DFT results

r2SCAN+rVV10 with HSE06 band edges predicts that a F atom occupying a Te lattice site in orthorhombic Cs<sub>2</sub>Te<sub>3</sub> (Cmc2<sub>1</sub>) (8b position, fractional coordinates 0.25, 0.33, 0.85, optimal growth conditions for forming the defect) has a defect formation energy at the valence band maximum (q = +1) of 0.44 eV, a defect formation energy at the valence band maximum (q = 0) of 0.98 eV and a defect formation energy at the valence band maximum (q = -1) of 1.80 eV.

r2SCAN with HSE06 band edges gives an O atom occupying an As lattice site in tetragonal BeZnGe<sub>2</sub>As<sub>4</sub> (I-4) (optimal growth conditions for forming the defect) an energy of defect formation with the Fermi level at the gap centre of 3.72 eV.

r2SCAN meta-GGA gives a (100)-oriented surface of orthorhombic PrNi<sub>2</sub>In (Pmma) (outermost layer a half layer of Ni, subsurface PrNiIn) a mean tensile surface stress (τ<sub>11</sub> + τ<sub>22</sub>)/2 of 1.0 N/m.

r2SCAN+rVV10 gives K2Tl2Se2S (C2/m) an energy above the convex hull of 63 meV atom⁻¹, an E<sub>coh</sub> of 2.94 eV atom⁻¹, a ρ of 5.03 g/cm^3 and an energy of formation including the spin-orbit interaction of -0.773 eV atom⁻¹.

HSE06 hybrid DFT predicts that Si<sub>i</sub> diffusion in Y<sub>2</sub>O<sub>3</sub> (bixbyite, charge state 0) (remark: this method missed its lab check) has a migration energy barrier for 3D percolation of 1.48 eV.

r2SCAN meta-GGA gives a (010)-oriented surface of orthorhombic Nb<sub>3</sub>CrB<sub>7</sub> (Cmcm) (outermost layer 2 B, subsurface 2 Nb) a surface energy averaged over both terminations of 2.66 J/m^2 and an average tensile surface stress (τ<sub>11</sub> + τ<sub>22</sub>)/2 of 4.1 N/m.

HSE06 hybrid DFT gives a (111)-oriented surface of monoclinic ThTi<sub>2</sub>O<sub>6</sub> (C2/c) (outermost layer O, subsurface O and TiO<sub>2</sub>, from the bulk band edges) an EA of 3.1 eV.

HSE06 hybrid DFT predicts that a Zn-on-Au antisite in monoclinic ZnAu<sub>2</sub>F<sub>8</sub> (P2<sub>1</sub>/c) (remark: further charges may be stable) has a transition level ε(0/-) measured from the VBM of 1.49 eV and a transition level ε(0/-) measured down from the CBM of 2.43 eV.

r2SCAN meta-GGA predicts that the (0001) surface of Cs2Cu3SnF12 (R-3m) (ending in Cs over 3 F, from the bulk band edges) has an ionization potential of 6.1 eV.

r2SCAN+rVV10 gives PtO2 (P-3m1) a layer exfoliation energy of 30.0 meV/Å^2, an exfoliation energy of 84 meV atom⁻¹ and an ionization potential (IP) of the isolated layer of 7.29 eV.

r2SCAN with HSE06 band edges gives an In atom occupying a Cd lattice site in tetragonal CdBeS<sub>2</sub> (I-42d) (optimal growth conditions for forming the defect) a defect formation energy at the valence band maximum (q = +1) of -1.70 eV and a defect formation energy at the valence band maximum (q = -1) of 4.33 eV.

r2SCAN with HSE06 band edges predicts that Mg on Zn's site in MgZnS2 (Pmc21) (in the growth that favours it most) has an energy of defect formation with the Fermi level at the gap centre of 0.01 eV.

HSE06 hybrid DFT gives the (110) surface of Ag2TiO3 (C2/c) (ending in Ag over O and TiO, from the bulk band edges) an EA of 3.6 eV.

r2SCAN meta-GGA gives the (100) surface of ferruccite (NaBF4) (Cmcm) (ending in F over NaBF2) an E<sub>surf</sub> of 0.2 J/m^2.

r2SCAN meta-GGA gives a (101)-oriented surface of tetragonal SrMnSbF (P4/nmm) (outermost layer Sr, subsurface MnF) an E<sub>surf</sub> of 0.7 J/m^2.

r2SCAN meta-GGA gives a neutral Ru vacancy in hexagonal LaRu<sub>3</sub>Si<sub>2</sub> (P6/mmm) (Ru-rich) an E<sub>form</sub> of 1.3 eV.

r2SCAN meta-GGA predicts that a neutral In vacancy in Ho2In (P63/mmc) (In-rich) has an E<sub>form</sub> of 2.8 eV.

r2SCAN+rVV10 with HSE06 band edges gives interstitial H in PbIBr (Pnma) (in the growth that favours it most) an energy of defect formation with the Fermi level at the gap centre of 1.72 eV.

r2SCAN+rVV10 gives monoclinic InAl<sub>2</sub>As<sub>3</sub> (Cc) a shortest Al–As bond length of 2.44 Å and a shortest In–As bond length of 2.61 Å.

r2SCAN+rVV10 with HSE06 band edges gives Sn vacancy in AgCuCdSnSe4 (I-4) an unpaired electron number in the q = +2 state of 0.00, an unpaired electron number in the q = +1 state of 1 and an unpaired electron number in the q = 0 state of 0.00.

r2SCAN meta-GGA gives the (001) surface of La3Pt4Ga4 (Immm) (ending in half a plane of LaPt2 over La) a change in distance of the outermost La atoms from the slab midplane on relaxation of -0.23 Å and a change in distance of the outermost Pt atoms from the slab midplane on relaxation of -0.28 Å.

r2SCAN+rVV10 with HSE06 band edges predicts that a H vacancy in monoclinic C<sub>8</sub>H<sub>12</sub>Br<sub>2</sub>O<sub>4</sub> (P2<sub>1</sub>/c) (Wyck. 4e, frac. coords [0.31, 0.06, 0.48]) has a transition level ε(+/0) measured from the VBM of 1.32 eV, a transition level ε(+/0) measured down from the CBM of 4.36 eV, a transition level ε(0/-) measured from the VBM of 3.04 eV and a transition level ε(0/-) measured down from the CBM of 2.65 eV.

HSE06 hybrid DFT predicts that substitutional S paired with substitutional C in diamond cubic Si has a μ<sub>spin</sub>(q = +1) of 1 Bohr magnetons and a μ<sub>spin</sub>(q = 0) of 0 Bohr magnetons.

r2SCAN meta-GGA gives a (110)-oriented surface of tetragonal La<sub>5</sub>Si<sub>4</sub> (P4<sub>1</sub>2<sub>1</sub>2) (outermost layer a half layer of La, subsurface 2 Si) a change in distance of the outermost La atoms from the slab midplane on relaxation of -0.20 Å.

PBE0 gives a C atom occupying an O lattice site paired with a C atom occupying an Al lattice site in α-Al<sub>2</sub>O<sub>3</sub> (remark: the host may rearrange around C_Al–C_O(+7); C_Al–C_O(+7) may not be converged; C_Al–C_O(+5) may not be converged; the host may rearrange around C_Al–C_O(+5); a level of C_Al–C_O may be missing) a transition level ε(7+/5+) measured from the VBM of 0.42 eV.

r2SCAN meta-GGA gives a (10-10)-oriented surface of trigonal Sr<sub>2</sub>H<sub>3</sub>I (P-3m1) (outermost layer a half layer of HI, subsurface SrH, from the bulk band edges) an ionization potential of 4.6 eV.

r2SCAN with HSE06 band edges predicts that a Mg atom occupying a Li lattice site in orthorhombic Li<sub>2</sub>PdO<sub>2</sub> (Immm) (optimal growth conditions for forming the defect) (remark: further charges may be stable) has a defect formation energy at the valence band maximum (q = +1) of -0.07 eV and a defect formation energy at the valence band maximum (q = 0) of 2.04 eV.

r2SCAN with HSE06 band edges gives interstitial Ga in α-AgGaO<sub>2</sub> (remark: further charges may be stable) a ZPL of the conduction-band-to-defect transition (initial charge state +2) of 1.15 eV, a lattice relaxation energy for electron capture by the +2 charge state of 0.32 eV, an average phonon energy for electron capture in charge state +2 of 54 meV, a lower bound on the HR factor for electron capture at charge +2 of 5.9, a classical barrier for electron capture by multiphonon emission at a center of charge +2 of 0.55 eV and a PL peak position for radiative electron capture by the +2 charge state of 0.83 eV.

r2SCAN meta-GGA predicts that the (110) surface of Ti4N (Cmmm) (ending in Ti over Ti and N) has a WF of 3.9 eV.

r2SCAN with HSE06 band edges predicts that an Al atom occupying a Ge lattice site in α-Ga<sub>4</sub>GeO<sub>8</sub> has an unpaired electron number in the q = +1 state of 0.00, an unpaired electron number in the q = 0 state of 1 and an unpaired electron number in the q = -1 state of 0.00.

r2SCAN+rVV10 gives a neutral Ca vacancy in hexagonal CaAs (P-62m) (3f position, fractional coordinates 0.32, 0, 0, Ca-rich chemical potential) an E<sub>form</sub> of 4.2 eV.

r2SCAN meta-GGA predicts that the (10-12) surface of BiRuSbO6 (P-31c) (ending in 2 O over 2 O and RuSb) has an E<sub>surf</sub> of 0.8 J/m^2.